According to HSE06, Li3NaH8N4 (C2, no. 5) (under an applied pressure of 4.5 GPa) has a theoretical band gap of 4.79 eV.

At the r²SCAN level, a freestanding sheet of BiSbSe3 shows a theoretical band gap of 0.88 eV.